Relaxed structures from a DFT study of Si on Zr's site next to interstitial H in ZrO2 (P21/c)

They can include metastable forms, forms that only their symmetry keeps from distorting, and reference structures, such as a clean host or a free molecule. Many lattices were held, and may come from another functional. Learned potentials proposed many of the starting structures, and made any amorphous part.

A supercell with the defect (1 H, 96 O, 1 Si and 47 Zr atoms, net moment 1 μB), relaxed in HSE06:
145
Lattice="-4.2917 -10.4497 -5.2508 4.2917 -10.4497 5.2508 -11.1685 5.2249 5.2802" pbc="T T T"
Zr -3.375 -10.236 -3.731
O -4.977 -9.122 -2.765
O -4.499 -11.796 -2.497
O -4.515 -6.583 -2.512
O -2.589 -14.748 -1.832
O -7.78 -9.561 -1.816
O -2.639 -9.53 -1.805
O -2.606 -4.321 -1.831
Zr -6.085 -10.703 -1.524
Zr -6.08 -5.434 -1.52
Zr -3.937 -8.094 -1.186
Zr -3.793 -13.291 -1.104
Zr -8.977 -8.06 -1.078
O -2.077 -17.38 -0.775
O -7.258 -12.184 -0.78
O -2.104 -12.153 -0.771
O -12.417 -6.938 -0.755
O -7.257 -6.949 -0.786
O -2.195 -6.885 -0.735
O -0.224 -19.623 -0.126
O -5.368 -14.418 -0.116
O -0.225 -14.412 -0.114
O -10.537 -9.187 -0.096
O -5.386 -9.196 -0.135
O -10.54 -3.957 -0.102
O -5.401 -3.941 -0.11
O -0.258 -3.91 -0.128
O -4.933 -11.721 0.139
O -4.945 -6.476 0.117
O -10.089 -6.5 0.16
O -3.056 -13.946 0.815
O -8.198 -8.736 0.809
O -3.162 -8.56 0.823
Si -2.037 -7.343 0.837
O -13.357 -3.516 0.819
O -8.213 -3.505 0.805
O -3.067 -3.503 0.797
Zr -1.338 -18.055 1.086
Zr -6.492 -12.847 1.112
Zr -1.334 -12.843 1.116
Zr -11.667 -7.627 1.135
Zr -6.504 -7.604 1.117
Zr -11.644 -2.391 1.125
Zr -6.508 -2.38 1.118
Zr -1.334 -2.397 1.103
Zr 0.923 -15.452 1.531
Zr -4.249 -15.45 1.546
Zr -9.395 -10.231 1.545
Zr 0.958 -10.241 1.483
Zr 0.861 -5.077 1.518
Zr -4.311 -4.953 1.526
Zr -4.251 0.228 1.536
Zr -4.262 -10.251 1.555
Zr -9.412 -4.994 1.562
O -2.538 -16.56 1.841
O -2.522 -11.293 1.821
O -7.696 -6.121 1.849
O -2.538 -6.106 1.772
O -7.681 -0.881 1.839
O -2.547 -0.902 1.841
O -7.68 -11.354 1.851
H -0.985 -8.532 1.933
O -12.851 -6.122 1.865
O -5.814 -14.318 2.523
O -0.653 -14.346 2.513
O -10.956 -9.108 2.532
O -5.808 -9.099 2.51
O -10.982 -3.874 2.521
O -5.833 -3.872 2.515
O -0.668 -3.882 2.502
O -5.811 1.35 2.522
O -0.584 -9.177 2.584
O -10.499 -1.344 2.724
O -5.362 -17.011 2.787
O -10.502 -11.788 2.771
O -5.337 -11.771 2.75
O -0.22 -11.803 2.765
O -10.518 -6.567 2.789
O -5.361 -6.553 2.755
O -5.361 -1.346 2.767
O -0.112 -6.466 2.902
O -8.626 -14.772 3.438
O -3.489 -14.778 3.44
O -8.624 -9.552 3.432
O -3.475 -9.55 3.421
O 1.698 -9.539 3.409
O -8.636 -4.32 3.434
O -3.477 -4.337 3.39
O -8.631 0.902 3.426
Zr -12.071 -10.655 3.744
Zr -6.927 -10.665 3.743
Zr -1.719 -5.455 3.748
Zr -12.008 -0.184 3.739
Zr -6.927 -15.901 3.758
Zr -1.779 -10.689 3.765
Zr -12.062 -5.447 3.775
Zr -6.95 -5.44 3.75
Zr -6.927 -0.231 3.754
Zr -9.83 -13.28 4.175
Zr -4.693 -13.284 4.172
Zr 0.488 -13.284 4.153
Zr -9.835 -8.064 4.183
Zr -4.666 -8.043 4.159
Zr 0.505 -8.02 4.172
Zr -4.672 -2.853 4.162
Zr -9.88 -2.817 4.219
Zr -9.821 2.387 4.193
O -8.121 -12.153 4.49
O -2.978 -12.17 4.465
O 2.181 -12.153 4.463
O -8.122 -6.942 4.489
O -2.954 -6.936 4.454
O -8.103 -1.722 4.478
O -6.235 -9.179 5.143
O -1.086 -9.18 5.142
O -11.283 -4.084 5.12
O -6.231 -3.964 5.144
O -10.894 -1.186 5.289
O -10.922 -11.717 5.406
O -5.784 -11.719 5.373
O -0.649 -11.718 5.394
O -10.921 -6.566 5.427
O -5.784 -6.5 5.393
O -0.647 -6.5 5.436
O -5.769 -1.274 5.396
O -10.943 3.968 5.408
O -3.909 -8.73 6.045
O -3.897 -3.529 6.047
O -9.036 -8.767 6.061
O 1.245 -8.722 6.058
O -9.029 -3.511 6.072
O -9.076 1.696 6.069
Zr -7.337 -7.624 6.37
Zr -2.202 -7.619 6.375
Zr -7.344 -2.383 6.372
Zr -5.096 -10.232 6.784
Zr -5.104 -5.009 6.8
O -8.532 -6.135 7.104
O -3.398 -6.13 7.112
O -8.547 -0.902 7.114
O -8.571 -11.389 7.164
O -6.673 -9.124 7.781
O -6.66 -3.882 7.777
O -6.214 -6.579 8.025
Zr -7.785 -5.44 9.006
